Calculated properties

crystal, space group, theory, result
Mn2TaAl, "Fm-3m, no. 225", r2SCAN, DOS(EF) (with SOC) 0.54 per eV per atom; cohesive energy Ec including the spin-orbit interaction 4.61 eV atom⁻¹
YAuOS, "P222_1, no. 17", r2SCAN, electron effective mass me* along the c direction 0.62 m_0; effective electron mass in the a direction 0.79 m_0
La6RuRh2Pd, R3, r2SCAN, "intraband plasma frequency 2.31 eV; RMS Fermi velocity 3.38 ×10⁵ m/s; product of electrical resistivity ρ and carrier mean free path λ 34.0 ×10⁻¹⁶ Ω m²; ωp,min 2.14 eV; maximum plasma energy ħω_p 2.62 eV; product of resistivity and electron mean free path along the most favourable axis 27.2 ×10⁻¹⁶ Ω m²"
Fe4CoSi, "P4/mmm, no. 123", r2SCAN, density of states at the Fermi level 0.52 per eV per atom
Y2Co2In3, "C2/m, no. 12", r2SCAN, C46 -2.4 GPa
La4PSe2S, P2/m, r2SCAN+rVV10, shortest La–P bond length 2.93 angstrom; shortest La–S bond length 2.95 angstrom; shortest La–Se bond length 3.07 angstrom
Na2TlRhO4, "P2/m, no. 10", r2SCAN, mh* (3° from c) 0.72 m_0; hole eff. mass (b direction) 3.9 m_0; hole eff. mass (3° from bc-plane normal) 5.6 m_0
Pb2TiO(AsO4)2, "P2_1/c, no. 14", r2SCAN, titanium electric field gradient (Vzz) -7.34 ×10²¹ V/m²; quadrupole asymmetry parameter for titanium 0.08; Ti quadrupolar coupling constant CQ (absolute value) 43.8 MHz; frequency of the uppermost Ti NQR line 9.38 MHz
Ru5Al4Ge, "P4/mmm, no. 123", r2SCAN, C11 365 GPa; C12 153 GPa; C13 152 GPa; C33 366 GPa; C44 106 GPa; C66 123 GPa
BaCoP2O7, P-1, r2SCAN+U shifted to the HSE06 gap, static refractive index n(0) 1.68; electronic contribution to the dielectric constant 2.84; RI at 589 nm 1.70; zero-frequency electronic birefringence Δn(0) 0.025; Δn(589 nm) 0.027; νd 66
CoSiF6, "R-3, no. 148", r2SCAN+U, K0 38 GPa
AmSb, "Fm-3m, no. 225", r2SCAN+rVV10, "color coordinate L* 62; CIELAB a* (+ red, − green) -1; CIELAB b* 1; chroma in the CIE L*a*b* colour space 2"